EAM (force field) run on Pt4Au3 [R3m] finished: cell volume per atom = 16.8 Å³ per atom
r2SCAN+rVV10 run on WVS2Se2 [#156] finished: net spin moment = 0.16 μB per atom
PET-OMat-S (machine-learned potential) run on InGa3Al2N6 [#8], +1.5% biaxial strain in the (001) plane finished: E_strain = 5.166 meV atom⁻¹, average in-plane stress (tensile positive) = 4.547 GPa
SCAN run on Si3GeSn2 [#44] finished: cell volume per atom = 24.9 Å³ per atom
TPSS run on TiPt2PdSi4 [#6], -4.5% biaxial strain in the (001) plane finished: DOS within ~0.2 eV of EF = 0.563 states/eV per atom
PBE+D3(BJ) run on CdMgCl4, sheet, +0.8% biaxial strain in its plane finished: E_strain = 0.512 meV atom⁻¹, mean in-plane 2D stress (positive = tensile) = 0.352 N/m
GGA-PBEsol run on Pd2Au3Ag [C2/m] finished: cell volume per atom = 16.0 Å³ per atom
PBE+D3 run on B2 LaMg finished: calculated electronic band gap = 0.00 eV; vs experimental value: band gap 0 eV (a metal, no gap)
LDA (VWN) run on Sc [#225] finished: DOS within ~0.2 eV of EF = 1.816 states/eV per atom, ⟨vF⟩ = 2.779 10⁵ m/s
rVV10 run on Al2NBr [#187] finished: cell volume per atom = 20.8 Å³ per atom
GGA-PBEsol run on Fe5Co3 [#12], +2.4% biaxial strain in the (001) plane finished: lattice parameter a = 4.973 Å, length of lattice vector b = 8.100 Å, c lattice constant = 4.541 Å, theoretical density = 8.389 g/cc, mean nearest-neighbour distance = 2.405 Å, minimum first-shell distance around Fe = 2.403 Å
PET-OMat-S (machine-learned potential) run on Co2Pd2Mn [#160], +1.2% biaxial strain in the (0001) plane finished: cell volume per atom = 13.6 Å³ per atom
PET-OMat-S (machine-learned potential) run on ordered K0.5Rb0.5H [#123] finished: lowest q = 0 optical phonon frequency ν_opt (minus sign if imaginary) = 31.41 cm-1
HSE run on ordered Sc0.75In0.25N [#12], -1.5% biaxial strain in the (001) plane finished: calculated minimum vertical band gap = 2.530 eV
rev-vdW-DF2 run on Ni2PAsSe6 [#8] finished: formation energy per atom = -0.14 eV per atom
PET-OMat-S (machine-learned potential) run on Hf2Ti2VSi3 [#6], +1.5% biaxial strain in the (010) plane finished: cell volume per atom = 16.8 Å³ per atom